Simulation summary

[DD-r²SCAN] monoclinic HfO2 in P21/c, N on O's site next to a vacancy of O, on the O site with 3 Hf neighbours at a mean 2.08 Å and the O site with 3 Hf neighbours at a mean 2.08 Å, net spin 0 μB at charge +3 and 1 μB at charge +2, in a metastable form at charge +3 (remark: a lower electronic state was found; one charge is never the lowest (negative U); such values missed their lab check): vertical emission energy if radiative (electron capture at charge +3) = 1.13 eV
[DFT-r2SCAN] amorphous InGaO_x (In/Ga = 1/1), In atom (bonded to 5 O; 3.76 Å from the defect) at an O vacancy (charge 0; the missing O was bonded to 2 In and 1 Ga; nearest metals Ga at 1.6 Å, In at 2.0 Å, In at 2.3 Å, In at 3.6 Å and In at 3.7 Å) (remark: not checked against measurements; a learned potential made the glass; with the core hole its sign may differ): initial-state In 1s binding-energy shift (relative to its element's mean in the defect-free film) = -0.11 eV, initial-state In 1s binding-energy shift (relative to the same atom without the defect) = 0.00 eV
[rev-vdW-DF2] clean Ir(111), band of the skeletal bend at CH bonded to two C, Ir and Pt (mixed with the skeletal bend at CH bonded to two C and Pt; the lower in wavenumber of 2 such; one mode per cell) at the reacting site after the step Pt(MeCp)Me3 → C9H15Pt* + H* (Pt(MeCp)Me3 dissociates at a C-H bond of the ring's methyl), slab model with a cell area of 1.0 nm² (remark: not checked against measurements; the product may have lower forms): infrared intensity (per cell, field normal to the surface) = 0.0 km/mol
[r²SCAN ΔSCF on r²SCAN+rVV10 geometries] amorphous SiO₂ with a surface fluorine density of 4.1 nm⁻², C atom (bonded to 2 H, C and Si) of intact adsorbed (3-aminopropyl)triethoxysilane, adsorbed at a surface density of 0.69 × 10¹⁴ per cm² (remark: its lab check passed, but had no case like this; one small patch, and a learned potential made the glass; the surface is metastable, as it has a lower form): core-level C 1s binding energy (from the vacuum level of the adsorbate-free surface, calibrated to one measured line) = 289.86 eV
[DFT-HSE06] Ga vacancy near the interface of SiO₂ on the polar faces of GaN, 3.3 Å into the GaN from interface 1 (Ga-face (0001) GaN against SiO₂), site bonded to 4 N (remark: one site in one model): net spin moment (charge state -2) = 1 μB, shortest distance across the vacancy, N-N (charge state -2) = 3.40 Å, largest Hirshfeld spin of one atom, on N (charge state -2) = 0.76 μB
[r²SCAN+rVV10] magnesium- and hafnium-codoped wurtzite AlN, with 16.7% and 16.7% of cation sites occupied, respectively, (0001) layer under equibiaxial strain of -1%, one Al₃₂Mg₈Hf₈N₄₈ special quasi-random cell, domain-wall-free polarity inversion through the h-BN-like layered structure (remark: not checked against measurements): switching barrier = 324.4 meV per formula unit, energy of the reversed state relative to the start, with the dopants left in place = -6.1 meV per formula unit, spontaneous polarization (half the charge switched along c) = 122.5 μC/cm²
[RPBE//rev-vdW-DF2] atomic Cl adsorbed on Al/Cu-terminated θ-CuAl2(101) (remark: the same calculation in rev-vdW-DF2 missed its lab check on binding energies): harmonic free energy of adsorption at 10 Pa (200 °C) = -2.45 eV, harmonic free energy of adsorption at 10 Pa (300 °C) = -2.25 eV, harmonic free energy of adsorption at 10 Pa (400 °C) = -2.05 eV
[optB88-vdW//rev-vdW-DF2] adsorbate cyclo[CH₂CH₂CH₂CH₂CHCH] on a RuAl(110) slab with Al and Ru both in the terminating layer (remark: the same calculation in rev-vdW-DF2 missed its lab check): adsorption energy (negative if bound) = -1.25 eV, formation energy (against CH4(g) and H2(g)) = 3.96 eV
[r²SCAN (VASP)] cubic carbon in No. 227, N on C's site at the intrinsic stacking fault on (111), in the q = +1 charge state: Bader charge of N (on the site nearest the fault plane) = -0.9 e, shortest N-C distance (on the site nearest the fault plane) = 1.559 Å, displacement of N off its site (on the site nearest the fault plane) = 0.00 Å, Bader charge of N (far from the fault) = -0.9 e, shortest N-C distance (far from the fault) = 1.558 Å, displacement of N off its site (far from the fault) = 0.00 Å
[DFT-PBEsol] (2×1)-reconstructed Si(100) surface with each dimer capped by one OH and one H and all OH on the same side of the row, band of the Si-O stretch of OH bonded to Si (mixed with the bend of OH bonded to Si; one mode per cell) at the reacting site after the step O-H* + HfCl4 → O-HfCl3* + HCl, slab model with a cell area of 1.2 nm² (remark: not checked against measurements; the product may have lower forms): infrared intensity (per cell, field normal to the surface) = 32 km/mol
[optB88-vdW on rev-vdW-DF2 geometries] bare Au(111), ordered monolayer of the phosphonic acid C2H7O3P (R-PO(OH)2 → RPO3H* + ½ H2, R = ethyl) (remark: not checked against measurements; without the herringbone reconstruction; a small difference, which magnifies errors): reaction energy per added molecule (on going from 3.43 to 3.92 per nm², negative if favourable) = -0.7 eV, reaction energy per added molecule (on going from 3.92 to 4.58 per nm², negative if favourable) = -1.0 eV
[ωB97M-V/SMD//B3LYP-D4] TS3 (Si–N bond cleavage by HF, Si nitride model cluster SiF₃-NHSiF₃, aqueous phase), 3 further explicit waters, etchant at 1 mol/L, associative path; at this point: H transfer: Si-N Wiberg bond order (bond to the leaving group) = 0.52, intrinsic atomic orbital charge on the central Si = 1.97 e, intrinsic atomic orbital charge on the leaving N = -1.13 e
[HSE06 on r²SCAN+rVV10 geometries] wurtzite GaN with In on 8.33% of the cation sites, (0001) film at -1% biaxial strain, one quasi-random Ga44In4N48 cell, lowest unconstrained path found for polarization reversal in 48 formula units (remark: not checked against measurements): switching barrier = 114.9 meV per formula unit
[DFT-r2SCAN] cadmium telluride, germanium on the cadmium site, minimum-energy configuration at every charge state (remark: not checked against measurements): transition level above valence band (+2/+1) = 0.23 eV, pressure coefficient of the transition level's height above the valence band (+2/+1) = -9 meV/GPa, pressure coefficient of the transition level's depth below the conduction band (+2/+1) = 89 meV/GPa
[PBE0-D3(BJ)//ωB97X-D3(BJ)] gas-phase dissociation CrO2(OH)(OtBu) → CrO2(OH) + OtBu (remark: not checked against measurements; the double hybrid and the other functionals disagree): bond dissociation energy at 0 K = 3.01 eV
[PBEsol ΔSCF on r²SCAN+rVV10 geometries] bare Si0.5Ge0.5(100), with buckled dimers (p(2×2)), N atom (bonded to 3 H, and to Si of the surface) of intact adsorbed NH3, coverage 0.82 per nm² (remark: not checked against measurements; one random arrangement of the alloy): core-level N 1s binding-energy shift (relative to N bonded to 3 H in gaseous NH3) = 1.00 eV
[r²SCAN+rVV10//rev-vdW-DF2] *CH₃CH₂OH → *CH₃CHOH + *H on CH₂CHCH₂*-precovered Ru(0001), 2.9 CH₂CHCH₂* nm⁻², periodic surface cell of 1.02 square nanometres (remark: not checked against measurements): reaction energy (each species adsorbed separately) = -0.35 eV
[DFT-r2SCAN] hexagonal La2O3 in P-3m1, Hf on La's site next to N on O's site, charge -2, on the O site with 4 La at 2.37 to 2.45 Å, atom: Hf with 1 N at 2.02 Å and 4 O at 2.07 to 2.23 Å, part of the defect: Bader charge of Hf (ground state) = 2.39 e
[DFT-HSE06] Ta on Hf's site near the interface of monoclinic HfO2(001) on amorphous SiO2, 1.0 Å into the monoclinic HfO₂ layer from interface 2, 7-fold coordinated by O (remark: one site in one model): net spin moment (charge state -1) = 2 μB, length of the Ta atom's shortest bond, to O (charge state -1) = 1.977 Å, intrinsic atomic orbital (IAO) charge of the Ta atom (charge state -1) = 1.34 e, largest Hirshfeld spin of one atom, on Ta (charge state -1) = 1.17 μB
[HISS + transition-state theory with r²SCAN prefactors] amorphous indium tin zinc oxide (In:Sn:Zn = 4:1:1 in atomic ratio) with interstitial hydrogen (remark: a learned potential made the glass; the activation energy is too high, to judge by measurements on In-Ga-Zn oxides): standard deviation over samples of the activation energy of the defect's diffusivity (charge +1, 100 to 400 °C) = 0.24 eV
[r²SCAN+rVV10] clean Rh(111), I atom (bonded to Ti, and to 3 Rh of the surface; one of 3 alike) of intact adsorbed TiI4, adsorbed at a surface density of 1.01 × 10¹⁴ per cm² (remark: partly dissociated, with a bond stretched by over 18%; at best metastable, as a reacted form is lower): bond length I-Ti = 3.09 Å, shortest bond length I-Rh (to the surface) = 2.63 Å, longest bond length I-Rh (to the surface) = 2.91 Å, height above the adsorbate-free surface's top heavy atom = 2.3 Å
[PBEsol on r²SCAN geometries] trigonal Ni₂Al₃ in No. 164, vacancy-mediated migration of yttrium, Al-site species + V_Al pair, chemical-potential range cut off by elemental precipitation or spontaneous vacancies, stability against other compounds not imposed (remark: the same calculation in r2SCAN missed its lab check; diffusion in real samples may be far faster): activation energy of diffusion with equilibrium vacancies (Ni-rich) = 2.50 eV, activation energy of diffusion with equilibrium vacancies (Al-rich) = 3.53 eV
[RPBE//r²SCAN+rVV10] (100) surface of HfF₄ with one extra HfF₄ unit, ligand transfer F* + BCl3 → Cl* + BFCl2, which hands Cl to the added Hf atom (originally bonded to 6 F), in-plane supercell area: 1.52 nm2 (remark: not checked against measurements): energy of the most strongly bound state found (relative to the separated reactants) = 0.24 eV, reaction energy (from the most strongly bound state found to the separated products) = -0.42 eV
[r²SCAN+rVV10] hydroxylated α-Al2O3(0001), with 15.3 bridging OH per nm², C atom (in C2H5Ga; bonded to 2 H, C and Ga) of the adsorbed product of the step O-H* + O-GaEt2* → (O)2GaEt* + C2H6 (earlier: GaEt3 binds at O-H and loses Et as C2H6), coverage 0.73 per nm² (remark: the product may have lower forms): bond length C-H = 1.09 Å, bond length C-C = 1.53 Å, bond length C-Ga = 1.96 Å, height above the adsorbate-free surface's top heavy atom = 2.7 Å